Formula; Symmetry; System; Method; Remark; Result; expt.
B2NP; No. 160; -; PET-MAD-S 1.6 (machine-learned potential); without LO-TO splitting; highest Γ-point phonon frequency 1128 1/cm; -
MgCu2SiSe3Te(010) slab; No. 8; 12.2 Å thick film; r2SCAN+SOC; -; CBM depth below vacuum 3.69 eV; -
ZrRhAu; I4mm; (100) surface, 8.5 Å film; WC; -; work function Φ 3.62 eV; -
Ag3PSe4; No. 31; -; HSE12; -; theoretical E_g^dir 1.895 eV; -
Ga2TeSe; -; neutral Ga-on-Te antisite in a sheet, 32-atom cell, from the pure elements; PET-OMat-S (machine-learned potential); -; formation enthalpy 2.10 eV; -
Ti3AlC2; No. 194; antimony incorporated on the aluminum sublattice (Sb_{Al}), sublattice concentration 1/8; r²SCAN; -; density of states N(E) averaged over approximately E_F ± 0.4 eV 0.292 states/eV per atom; -
HgSe; Pmn21; (110) surface, 7.8 Å film; sX-LDA; -; theoretical band gap 1.37 eV; bulk HgSe (F-43m): band gap = 0.0 eV (zero-gap material)
Sr2MgIr4Sn3; No. 115; -; GGA-PBEsol; -; "elastic stiffness c33 168.6 GPa; elastic stiffness c44 35.72 GPa; Poisson's ratio (Hill) 0.354"; -
Rh21Ni2Pt; No. 71; -; PET-OMat-S (machine-learned potential); -; volume per atom 13.9 A^3/atom; -
MgPb7Se8; No. 2; indium incorporated on the lead sublattice (In_{Pb}) (site 3 of 4), sublattice concentration 1/14; GGA-PBEsol; -; ΔE_sub 0.44 eV; -
Fe4GaAl5; No. 123; indium incorporated on the gallium sublattice (In_{Ga}), sublattice concentration 1/4; r²SCAN; doubtful; ΔE_sub -0.13 eV; -
MgIn2P2; No. 194; -; MACE-MPA-0 (machine-learned potential); -; lowest q = 0 optical phonon frequency ν_opt (minus sign if imaginary) 36.25 1/cm; -
HfCuSn; I4/mmm; Sb substituting for Sn, 1 in 10; HSE; -; density of states N(E) averaged over approximately E_F ± 0.4 eV 0.256 states/eV per atom; -
Sc6ZnBi2(10-10) slab; No. 189; 6.7 Å thick film; r2SCAN+D3(BJ)-ATM+SOC; -; work function Φ 3.40 eV; -
TaNb2VN4; No. 187; -; vdW-DF3-opt2; -; density of states N(E) averaged over approximately E_F ± 0.4 eV 0.178 states/eV per atom; -
Sr2MgIr3Sb4; No. 115; neutral antimony vacancy (V_{Sb}) (site 1 of 3), supercell size: 30 atoms, reference: pure elements; r²SCAN; -; formation enthalpy 2.48 eV; -
TaMnB4; No. 191; copper incorporated on the manganese sublattice (Cu_{Mn}), sublattice concentration 1/8; SOGGA; -; "density of states N(E) averaged over approximately E_F ± 0.4 eV 0.283 states/eV per atom; spin polarisation of the electronic states near the Fermi level -5.46 %; total magnetization of the cell 3.545 μB; highest spin moment of any atom 2.061 μB"; -
BaZnO2(100) slab; No. 62; 6.0 Å thick film; HISS+SOC; -; CBM depth below vacuum 1.36 eV; -
Ta2VC2(11-20) slab; No. 166; 7.7 Å thick film; HSE; -; work function Φ 3.32 eV; -
ZrPd2O6(11-20) slab; No. 162; 10.2 Å thick film; DFT-LDA; -; valence band maximum below the vacuum level 6.80 eV; -
TiNbVIr(110) slab; No. 216; 6.5 Å thick film; HSE12s; -; work function Φ 4.51 eV; -
Sc4S5Se(010) slab; No. 12; 7.4 Å thick film; N12-SX; -; valence band maximum below the vacuum level 6.58 eV; -
ZrInSeS(11-20) slab; No. 160; 3.6 Å thick film; SCAN+rVV10; -; density of states N(E) averaged over approximately E_F ± 0.2 eV 0.477 states/eV per atom; -
CoTi2S4(001) slab; No. 12; 10.2 Å thick film; HISS; -; density of states N(E) averaged over approximately E_F ± 0.2 eV 0.314 states/eV per atom; -